DFT results

- zinc blende ZnS (F-43m, no. 216): DFT (r2SCAN) (remark: signs depend on the cell's orientation) second-order non-linear optical coefficient d14 9.97 pm/V
- BaNiZn2 (Cmcm): DFT (r2SCAN) total e–ph coupling constant 0.46, proportion of the total e-ph coupling strength λ carried by the three lowest-lying branches 21 %, superconducting transition temperature 0.53 K, Tc^aniso 0.63 K, McMillan superconducting critical temperature 0.61 K, Allen–Dynes Tc 0.62 K
- rhodonite (manganese(II) metasilicate): r²SCAN+U mean Mn on-site force constant 137 N/m, mean Si on-site force constant 742 N/m, mean O on-site force constant 318 N/m
- In4Sb3Se (I-42m, no. 121): DFT (r2SCAN) superconducting Tc (mu* = 0.10) 0.47 K, superconducting Tc (mu* = 0.16) 0.11 K
- PdAuTeO6 (C2/c, no. 15): DFT (r2SCAN) heat capacity per unit mass at constant volume and 298 K 0.320 J/g·K
- Ho3GaS6 (Cmc2_1, no. 36): DFT (r2SCAN) nearest-neighbour Ga–S distance 2.26 angstrom, nearest-neighbour Ho–S distance 2.66 angstrom
- Zn2SeS (P-4m2, no. 115): DFT (r2SCAN) lattice dilation term of the bandgap temperature coefficient at 300 K -0.11 meV/K, zero-point lattice expansion (ZPLE) contribution to the band gap ZPR -22 meV, thermal expansion contribution to the band gap renormalization at 300 K (including zero-point expansion) -41 meV
- skutterudite cobalt triantimonide, holes: r²SCAN with spin–orbit coupling (remark: The undoped crystal's own electrons and holes change the coefficient by 10 μV/K or more up to 10¹⁸ per cm³ at 600 K and up to 10¹⁹ at 900 K, and the second set's often at heavier doping and lower temperature too. Those values hang on the gap, and on giving electrons and holes the same relaxation time. HSE06 gives these bands a gap of 0.65 eV) (S²σ/τ)_max at T = 300 K subject to abs(S) ≥ 100 μV/K 1.2 ×10¹⁰ W/(m K² s)
- SrMgGe2O6 (C2/c, no. 15), at 600 K: DFT (r2SCAN) third-order force as a percentage of the second-order force for classical thermal displacements 22, Γ_4ph as a percentage of Γ_total for heat-carrying phonons 8, percentage contribution of tunneling to thermal conductivity 22
- CaCuRhF6 (P42nm): DFT (r2SCAN) maximum squared thickness-shear coupling factor 4.3 %, maximum e31,f 0.46 C m⁻², largest energy harvesting figure of merit e31,f²/ε 2.2 GPa
- YH2Br (P-3m1, no. 164), at 600 K: r²SCAN+rVV10 median mean free path of heat carriers 12 nm, median vg of heat-carrying phonons 2.4 km s⁻¹, thermal-conductivity-weighted median phonon lifetime 4.7 ps
- CsLi2Cl3 (Pbcn): r²SCAN+rVV10 phonon cutoff frequency 454 cm⁻¹, zone-center wavenumber νLO of the highest longitudinal mode 454 cm⁻¹, average phonon frequency 192 cm⁻¹, Debye characteristic temperature from the first moment of the phonon spectrum 368 K, widest gap in the phonon density of states 110 cm⁻¹, zero-point vibrational energy (ZPVE) 35.6 meV atom⁻¹
- Be2SiO4 (beryllium orthosilicate) (R-3, no. 148), holes: HSE06 with spin–orbit coupling Seebeck coefficient at 900 K and a carrier concentration of 1e+18 cm⁻³ 828 μV K⁻¹, Seebeck coefficient at 900 K and a carrier concentration of 1e+19 cm⁻³ 630 μV K⁻¹, Seebeck coefficient at 900 K and a carrier concentration of 1e+20 cm⁻³ 431 μV K⁻¹, Seebeck coefficient at 900 K and a carrier concentration of 1e+21 cm⁻³ 234 μV K⁻¹
- InAl(BO3)2 (R-3): DFT (r2SCAN) αe 2.11, Eb (electron polaron) 173 meV, e⁻ polaron eff. mass 0.96 m0, αh 4.94, stabilisation energy of the hole polaron 424 meV, average longitudinal optical (LO) phonon energy 80 meV
- Ba2HfSe2S2 (I4/mmm, no. 139): hybrid DFT (HSE06) ε_inf 6.31, refractive index 2.51, refractive index anisotropy (Δn) 0.057, below-gap reflectance 0.185, electronic polarizability volume 30.4 Å³ per formula unit
- half-Heusler TaPtGa: HSE06 with spin–orbit coupling intrinsic Seebeck coefficient at 900 K with DOS scattering -598 μV K⁻¹
- Zn3GaB6PO12 (R3m): DFT (r2SCAN) mean Zn on-site force constant 181 N/m, mean Ga on-site force constant 280 N/m, mean B on-site force constant 482 N/m, mean P on-site force constant 256 N/m, mean O on-site force constant 398 N/m
- CuCrGeS4 (Imma, no. 74): DFT (r2SCAN) (remark: may be too low, without LO-TO splitting) phonon cutoff frequency 399 cm⁻¹
- Cs2Co3S4 (Ibam, no. 72), at 300 K: DFT (r2SCAN) frequency ω at which the normalized cumulative κL of 100 nm grains reaches 50% 57 cm⁻¹, frequency ω at which the normalized cumulative κL of 100 nm grains reaches 90% 147 cm⁻¹
- Rb2MnSe2 (Ibam, no. 72): r²SCAN+rVV10 Se a-axis RMS displacement at 298 K 0.157 angstrom, rms displacement of Se along the b axis at 298 K 0.146 angstrom, rms displacement of Se along c at 298 K 0.128 angstrom
- SrMg2Ga2N4 (Cm, no. 8): DFT (r2SCAN) maximum squared thickness-shear coupling factor 4.1 %, maximum e31,f 0.65 C m⁻², largest energy harvesting figure of merit e31,f²/ε 2.9 GPa
- Cs3As2Cl9 (P-3m1, no. 164): r²SCAN+rVV10 rms vibrational amplitude of cesium along a single axis at T = 0 K 0.051 angstrom, rms vibrational amplitude of arsenic along a single axis at T = 0 K 0.047 angstrom, rms vibrational amplitude of chlorine along a single axis at T = 0 K 0.066 angstrom
- SrCuGaF6 (C2): DFT (r2SCAN) ε_inf 2.33, refractive index 1.53, refractive index anisotropy (Δn) 0.057, below-gap reflectance 0.043, electronic polarizability volume 9.49 Å³ per formula unit, highest polar longitudinal optical phonon frequency 558 cm⁻¹
- Cd2Sn2As3P (C2, no. 5), at 600 K: r²SCAN+rVV10 third-order force as a percentage of the second-order force for classical thermal displacements 26, Γ_4ph as a percentage of Γ_total for heat-carrying phonons 29, percentage contribution of tunneling to thermal conductivity 3